## NaBaAgVSe4 (space group I-4)
HSE06 results
remark: doubtful
theoretical bandgap: 0.90 eV